Simulation summary

Q: What does GFN1-xTB (tight binding) give for hexagonal BN (biaxially strained by -1.2% in the (0001) plane)?
A: The energy relative to the unstrained cell is 9.267 meV/atom and the mean in-plane stress, positive in tension is -13.66 GPa.

Q: What does PBEsol give for ordered AlAs₀.₄P₀.₆ in R3m, no. 160 (biaxially strained by +0.75% in the (0001) plane)?
A: The energy relative to the unstrained cell is 1.298 meV/atom and the mean in-plane stress, positive in tension is 1.285 GPa.

Task: estimate the rVV10 result for CaGe₃S₄ in Pm, no. 6 (biaxially strained by -1.2% in the (010) plane).
Answer: energy relative to the unstrained cell 1.741 meV/atom and mean in-plane stress, positive in tension -1.062 GPa

Q: What does MACE-MPA-0 (machine-learned potential) give for Ni3In in Pm-3m (-1.2% uniaxial strain along [001])?
A: The energy relative to the unstrained cell is 0.718 meV/atom and the uniaxial stress, positive in tension is -1.431 GPa.